Relaxed structures from a DFT study of Be on In's site in In2O3 (Ia-3); on the In site with 6 O at a mean 2.19 Å

They can include metastable forms, forms that only their symmetry keeps from distorting, and reference structures, such as a clean host or a free molecule. Many lattices were held, and may come from another functional. Learned potentials proposed many of the starting structures, and made any amorphous part.

A supercell with the defect (1 Be, 63 In and 96 O atoms, charge +1, net moment 2 μB), relaxed in HSE06:
160
Lattice="0 -10.157 -10.157 0 -10.157 10.157 -10.157 0 10.157" pbc="T T T"
In -2.197 -10.156 -7.614
In -0.002 -7.622 -7.278
O -0.936 -11.622 -6.419
O -1.417 -8.825 -6.049
In -2.529 -12.368 -5.07
In -5.076 -10.153 -5.077
O -1.404 -13.915 -4.098
O -3.652 -8.813 -4.114
O -4.096 -11.572 -3.738
O -1.335 -11.134 -3.66
O -0.966 -6.503 -3.734
In -2.21 -15.242 -2.52
In -2.866 -10.148 -2.541
In -2.193 -5.092 -2.546
In -0.012 -17.796 -2.168
In -5.074 -12.675 -2.206
O -3.739 -14.243 -1.425
O -6.41 -11.123 -1.414
O -1.328 -9.176 -1.408
O -0.969 -13.815 -1.339
O -4.087 -8.717 -1.346
O -0.941 -3.658 -1.327
O -3.645 -11.486 -0.973
O -1.385 -6.405 -0.959
O -1.44 -16.58 -0.934
In -5.079 -15.21 -0.02
In -0.004 -15.234 0.007
In -2.529 -13.019 -0.003
In -7.587 -12.372 0.025
In -5.061 -10.135 -0.011
In -2.518 -7.942 0.005
In -5.071 -5.078 -0.007
In -2.537 -2.885 -0.017
In -0.001 -0.008 -0.006
O -3.728 -16.576 0.973
O -1.409 -11.471 0.977
O -6.49 -8.806 0.969
O -3.644 -6.408 0.971
O -1.423 -1.35 0.968
O -0.97 -18.907 1.347
O -4.114 -13.802 1.332
O -6.039 -11.55 1.337
O -4.074 -3.654 1.341
O -1.353 -14.251 1.426
O -8.804 -11.183 1.412
O -3.706 -9.172 1.42
O -0.918 -8.676 1.361
O -6.418 -6.04 1.409
O -1.275 -4.113 1.41
Be -7.338 -14.852 2.129
In -5.076 -7.612 2.191
In -2.9 -15.226 2.529
In -7.267 -10.151 2.533
In -2.876 -5.077 2.544
In -2.193 -10.159 2.55
In -5.093 -12.682 2.865
In -5.067 -2.535 2.883
In -0.021 -7.644 3.033
O -6.62 -14.246 3.428
O -8.813 -9.2 3.642
O -6.42 -4.104 3.648
O -4.137 -16.645 3.717
O -1.369 -16.209 3.651
O -0.982 -11.596 3.745
O -3.737 -11.133 3.656
O -6.049 -8.739 3.73
O -4.128 -6.498 3.735
O -1.385 -6.043 3.692
O -3.714 -0.974 3.663
O -9.359 -13.622 3.887
O -3.738 -13.897 4.098
O -6.491 -11.506 4.107
O -1.456 -8.843 4.144
O -8.746 -6.429 4.1
O -3.654 -3.735 4.106
In -5.13 -15.264 5.028
In -2.542 -17.43 5.075
In -0.006 -15.238 5.067
In -7.579 -13.034 5.086
In -2.56 -12.37 5.08
In -10.147 -10.165 5.078
In -5.078 -10.155 5.076
In -0.008 -10.19 5.11
In -7.621 -7.964 5.071
In -2.578 -7.275 5.092
In -5.087 -5.074 5.072
In -7.616 -2.884 5.071
In 0.001 -5.171 5.155
O -6.503 -16.575 6.038
O -1.435 -13.903 6.046
O -8.725 -11.509 6.046
O -6.511 -6.422 6.049
O -3.669 -8.821 6.06
O -6.038 -13.828 6.36
O -4.116 -11.583 6.419
O -9.186 -8.736 6.418
O -6.049 -3.649 6.418
O -6.423 -19.337 6.503
O -3.739 -16.204 6.475
O -8.794 -14.268 6.491
O -1.353 -11.153 6.518
O -6.425 -9.186 6.494
O -1.022 -6.541 6.472
O -3.756 -6.042 6.506
O -8.821 -4.122 6.49
In -5.072 -17.772 7.266
In -10.149 -12.702 7.276
In -5.083 -7.622 7.268
In -7.275 -15.25 7.612
In -7.959 -10.158 7.612
In -2.888 -10.162 7.622
In -7.268 -5.065 7.597
In -5.077 -12.699 7.948
In -10.147 -7.611 7.963
O -8.823 -16.216 8.732
O -3.724 -14.267 8.725
O -6.417 -11.124 8.736
O -6.049 -16.655 8.806
O -9.184 -11.567 8.811
O -1.355 -9.198 8.753
O -4.118 -8.736 8.818
O -6.027 -6.48 8.806
O -8.789 -6.012 8.775
O -9.169 -1.467 8.848
O -8.735 -18.987 9.209
O -6.49 -13.888 9.156
O -3.659 -11.505 9.184
O -8.714 -8.791 9.175
O -6.513 -3.723 9.175
In -7.613 -12.349 10.15
In -7.559 -7.261 10.111
In -7.618 -17.427 10.156
In -5.07 -10.155 10.164
In -10.134 -10.135 10.165
In -2.559 -7.965 10.171
In -10.108 -5.046 10.165
O -8.733 -13.886 11.12
O -6.488 -8.762 11.137
O -9.325 -6.736 11.41
O -8.503 -3.908 11.4
O -9.187 -16.654 11.5
O -6.043 -11.564 11.502
O -8.8 -11.119 11.573
O -3.741 -9.176 11.591
O -6.577 -5.893 11.571
In -10.151 -2.538 12.29
In -10.151 -12.688 12.352
In -5.122 -7.593 12.361
In -7.961 -15.234 12.691
In -7.273 -10.157 12.709
O -9.186 -13.816 13.887
O -8.82 -9.244 13.851
O -6.063 -8.732 13.894
O -6.485 -11.503 14.267
O -8.848 -6.491 14.361
In -7.643 -7.963 15.249
O -8.729 -11.52 16.228
O -9.202 -8.771 16.616
In -10.15 -12.708 17.43
In -7.954 -10.167 17.787
